DFT results

Within RPBE on rescaled rev-vdW-DF2 geometries, Ta substituting for one N atom 4.8 Å below the N-terminated (10-11) surface of TaN in the ε phase (optimized geometry has Ta off its nominal site) (remark: the same calculation in rev-vdW-DF2 missed its lab check on pure metals; metastable, as a structure with a displaced host atom lies over 1 eV lower) is found to have a substitution energy (Ta taken from solid Ta, N returned to gaseous NH3 minus 3/2 H2) of 9.42 eV.